DFT results

[DFT (r2SCAN)] NiPd₃Sb₈ (0001) surface [R3̄], film 3.7 angstroms in thickness: average nearest-neighbour interatomic distance = 2.721 angstrom, film thickness measured between the outermost atomic centers = 1.795 angstrom, shortest interatomic distance = 2.689 angstrom